First-principles data

Sc2Zr2Se3S3 in Pm by BEEF-vdW → V/N 23 A^3/atom
CoTeBr in P3m1 by PBEsol+DMFT → maximum dynamically screened moment of a d shell in the paramagnetic state 0.000 μ_B, largest unscreened (instantaneous) d-shell local moment 1.359 μ_B
Mn4CuC2As in P-6m2, using the Mn4AuC2As cell parameters by PBEsol → transverse wave speed c_T in a polycrystalline solid 3.102 km s⁻¹, Debye temperature from elastic wave velocities 460.9 K
Ta9Cu in Cmmm, at 3 gigapascals by BLYP → near-Fermi-level density of states (DOS, window half-width ≈ 0.2 eV) 1.196 states/eV per atom
TaAlRu in Pmma by PBEsol → V/N 15 A^3/atom
MgY2Zn2Cd2 in P1 by PET-OMat-S (machine-learned potential) → shear modulus (VRH average) 24.04 GPa, modulus of elasticity (Hill average) 63.14 GPa, highest zone-center phonon frequency of the computed cell 264.6 1/cm, ΔE relative to the C2/m configuration 9.547 meV per atom, Poisson's ratio (Voigt–Reuss–Hill average) 0.313, polycrystalline longitudinal elastic wave velocity v_l 3.885 km s⁻¹
Li2Al2SiS6 in Cc by HSE06 → conduction-band effective mass 0.42 m_e
Mg5Ag6Pb in Immm by PET-MAD-S 1.6 (machine-learned potential) → V/N 19 A^3/atom
Hg3Ga3Se4Te2, two-dimensional crystal by PBEsol → enthalpy of formation -0.2 eV/atom
KYHfTiO6 in F-43m by HSE06 → conduction-band effective mass 0.51 m_e
MgTiZnGa in Pmmm by RPA@r2SCAN (remark: doubtful: it includes the strain energy of another functional's geometry) → enthalpy of formation -0.3 eV/atom
CoCuO4 in I41md, using the IrCuO4 cell parameters by LDA → calculated energy gap 0.0 eV